{"compound": "Cl2 Fe1 O2 Sn2", "space_group": "C2/m", "method": "r²SCAN+U+rVV10", "shear modulus [GPa]": 19.2, "Young's modulus [GPa]": 48.3, "Poisson ratio": 0.26, "density [g/cm³]": 4.84, "hydrostatic bulk modulus [GPa]": 28.1, "universal anisotropy index": 1.6}
{"compound": "La2 O6 Rh1 Sr1", "space_group": "P21/c", "method": "r2SCAN", "field gradient Vzz (Sr) [×10²¹ V/m²]": 3.51, "field gradient's asymmetry (Sr)": 0.78, "quadrupole coupling size (Sr) [MHz]": 25.9, "highest NQR line (Sr) [MHz]": 4.09, "field gradient Vzz (La) [×10²¹ V/m²]": -15.1, "field gradient's asymmetry (La)": 0.67}
{"compound": "Ir1 Mg1 Rh6", "space_group": "Fm-3m", "method": "r2SCAN", "permittivity at 633 nm (ε1)": -35, "permittivity at 633 nm (ε2)": 26}
{"compound": "Sc1 Si1 Zn1", "space_group": "Pnma", "method": "r2SCAN", "electrons per atom (filled shells, Sc 3d)": 2.1, "band centre from the Fermi level (filled shells, Sc 3d) [eV]": -2.08, "electrons per atom (filled shells, Zn 3d)": 9.9, "band centre from the Fermi level (filled shells, Zn 3d) [eV]": -8.02, "electrons per atom (filled shells, Si 3p)": 3.7, "band centre from the Fermi level (filled shells, Si 3p) [eV]": -3.35}
{"compound": "C12H14BrCuN2", "space_group": "P-1", "method": "HSE06", "calculated band gap [eV]": 2.95}
{"compound": "C10H10N2S6Zn", "space_group": "C2/c", "method": "HSE06", "calculated least direct gap [eV]": 3.34, "calculated band gap with spin-orbit coupling [eV]": 3.30}
{"compound": "Au1 In1 Nb6", "space_group": "Pm-3", "method": "r2SCAN", "mean Bader charge (Nb) [e]": 0.42, "mean Bader charge (Au) [e]": -1.72, "mean Bader charge (In) [e]": -0.81}
{"compound": "Cr1 O5 Pa1", "space_group": "C2", "method": "r2SCAN", "mean Bader basin volume (Cr) [Å³]": 6.4, "mean Bader basin volume (Pa) [Å³]": 15.4, "mean Bader basin volume (O) [Å³]": 13.5}